Calculated properties

GGA-PBEsol gives AlB5P5As [Pm] (-1% uniaxial strain along [010]) a density of states within about 0.4 eV of the Fermi level of 0.105 states/eV per atom, an energy relative to the unstrained cell of 0.887 meV/atom and a uniaxial stress, positive in tension of -2.057 GPa.
DFT-LDA gives Fe4CoSn [P4/mmm] a density of states within about 0.4 eV of the Fermi level of 1.115 states/eV per atom, a spin polarisation near the Fermi level of -35.00 % and a largest spin moment on one atom of 2.572 μB.
rVV10 predicts that Zr2TiSnS6Se2 [Cm] has a density of states within about 0.4 eV of the Fermi level of 0.170 states/eV per atom, a shear modulus (Hill average) of 19.28 GPa, a Young's modulus (Hill average) of 49.05 GPa, a highest zone-centre vibration of the computed cell of 327.1 cm⁻¹ and a Poisson's ratio (Hill average) of 0.272.
DFT-LDA gives Ti6FeRuRh4 [I4/mmm] a density of states within about 0.4 eV of the Fermi level of 0.978 states/eV per atom.
HSE predicts that ScTaAu8 [P4/m] has a density of states within about 0.4 eV of the Fermi level of 0.282 states/eV per atom, a shear modulus (Hill average) of 45.33 GPa, a Young's modulus (Hill average) of 124.2 GPa, a highest zone-centre vibration of the computed cell of 224.0 cm⁻¹, a Poisson's ratio (Hill average) of 0.370 and a longitudinal speed of sound in a polycrystal of 3.573 km/s.
GGA-PBEsol predicts that PtB [I4/mmm] (remark: doubtful: it relaxed to a cell whose proportions differ from the given one's by over 8%) has a density of states within about 0.4 eV of the Fermi level of 0.107 states/eV per atom.
rMGGAC gives Hf2TaReS4Se4 [C2/m] a density of states within about 0.4 eV of the Fermi level of 0.460 states/eV per atom.
GGA-PBEsol gives NbMoW2 [P4/mmm] a density of states within about 0.4 eV of the Fermi level of 0.439 states/eV per atom, a highest zone-centre vibration of the computed cell of 274.1 cm⁻¹ and an energy of mixing from NbW3 and NbMo3 in the P4/mmm structure of 12.75 meV/atom.
GGA-PBEsol gives Sc8Zr2ZnHg [I4/mmm] a density of states within about 0.4 eV of the Fermi level of 1.351 states/eV per atom, a shear modulus (Hill average) of 35.36 GPa, a Young's modulus (Hill average) of 90.45 GPa, a highest zone-centre vibration of the computed cell of 223.7 cm⁻¹, an energy of mixing from Sc4ZrZn and Sc4ZrHg in the P4/mmm structure of 4.819 meV/atom and a Poisson's ratio (Hill average) of 0.279.
TPSS gives FeIr5 [Cmmm] (+2.4% uniaxial strain along [100], other dimensions held) a density of states within about 0.4 eV of the Fermi level of 1.058 states/eV per atom and a largest spin moment on one atom of 2.758 μB.
TPSS gives Ag4CuAu3Sb4 [I-42m] a density of states within about 0.4 eV of the Fermi level of 0.318 states/eV per atom.
HSE predicts that Ti3C2Sn MAX phase has a density of states within about 0.4 eV of the Fermi level of 0.251 states/eV per atom.
DFT-LDA predicts that Ni3O8 [R-3] (remark: not the ground state) has a density of states within about 0.4 eV of the Fermi level of 0.642 states/eV per atom and a largest spin moment on one atom of 0.000 μB.
AM05 gives Al3InSe4 [Pm-3m] a density of states within about 0.4 eV of the Fermi level of 0.439 states/eV per atom, a highest zone-centre vibration of the computed cell of 184.1 cm⁻¹ and an energy of mixing from InSe and AlSe in the Fm-3m structure of 43.75 meV/atom.
r²SCAN gives Ba2Ni [R-3m] a density of states within about 0.4 eV of the Fermi level of 0.649 states/eV per atom and a highest zone-centre vibration of the computed cell of 110.0 cm⁻¹.
r2SCAN+rVV10 gives HfSn4Se9Te [P3m1] (on the lattice of HfPt4Se9Te) a density of states within about 0.4 eV of the Fermi level of 0.105 states/eV per atom.
r²SCAN predicts that La8SeO3 [Cm] has a density of states within about 0.4 eV of the Fermi level of 1.032 states/eV per atom and an energy of mixing from La2O and La2Se in the P63mc structure of 50.56 meV/atom.
HSEsol predicts that W3SnSe4Te4 [Pmm2] (on the lattice of W3VSe4Te4) has a density of states within about 0.4 eV of the Fermi level of 0.310 states/eV per atom.
GGA-PBEsol predicts that Sr3Ca3Pt3Ag2Au [C2] (-1.2% biaxial strain in the (100) plane) has a density of states within about 0.4 eV of the Fermi level of 0.409 states/eV per atom, an energy relative to the unstrained cell of 2.472 meV/atom and a mean in-plane stress, positive in tension of -1.319 GPa.
AM05 predicts that Ni2PtAg3Bi6 [R-3] has a density of states within about 0.4 eV of the Fermi level of 0.407 states/eV per atom.
r²SCAN predicts that rock-salt HgSe [Fm-3m] has a density of states within about 0.4 eV of the Fermi level of 0.433 states/eV per atom and a highest zone-centre vibration of the computed cell of 156.1 cm⁻¹.
r²SCAN gives Y3Ru2In [P4/mmm] a density of states within about 0.4 eV of the Fermi level of 0.492 states/eV per atom.
rev-vdW-DF2 predicts that In3Ga3N5As [P3m1] has a density of states within about 0.4 eV of the Fermi level of 0.169 states/eV per atom.
HISS predicts that TaNb2N3 [P63/mmc] has a density of states within about 0.4 eV of the Fermi level of 0.137 states/eV per atom.
r²SCAN predicts that MnFeAl [Fmm2] (remark: doubtful: it relaxed to a cell whose proportions differ from the given one's by over 8%) has a density of states within about 0.4 eV of the Fermi level of 0.682 states/eV per atom, a spin polarisation near the Fermi level of -13.60 %, a largest spin moment on one atom of 2.789 μB and an energy of mixing from Mn2Al and Fe2Al in the I4/mmm structure of -6.237 meV/atom.
SOGGA predicts that Hf6W3Pd2Au [Cmmm] has a density of states within about 0.4 eV of the Fermi level of 0.717 states/eV per atom and an energy of mixing from Hf2WPd and Hf2WAu in the P4/mmm structure of 4.084 meV/atom.
r²SCAN gives Y3HfZr2P6 [C2/m] a density of states within about 0.4 eV of the Fermi level of 0.354 states/eV per atom, a highest zone-centre vibration of the computed cell of 350.1 cm⁻¹ and an energy of mixing from YHfP2 and YZrP2 in the R-3m structure of -0.38 meV/atom.
DFT-LDA gives Pd4ZnCuAl2 [Cmmm] a density of states within about 0.4 eV of the Fermi level of 0.335 states/eV per atom.
r²SCAN predicts that IrCo2Ga3 [P4/mmm] has a density of states within about 0.4 eV of the Fermi level of 0.364 states/eV per atom, a spin polarisation near the Fermi level of 13.50 %, a highest zone-centre vibration of the computed cell of 263.9 cm⁻¹ and a largest spin moment on one atom of 0.765 μB.
DFT-LDA predicts that Pt2AgAu5 [I4/mmm] has a density of states within about 0.4 eV of the Fermi level of 0.458 states/eV per atom.
DFT-LDA gives In5GaS8 [I-4] (at 4 GPa) a density of states within about 0.4 eV of the Fermi level of 0.227 states/eV per atom.
r²SCAN predicts that Sc3IrPt2 [C2/m] (remark: doubtful: the cells may differ in a second way, such as a distortion that only some of them made, so their differences needn't come from the stated change) has a density of states within about 0.4 eV of the Fermi level of 0.522 states/eV per atom.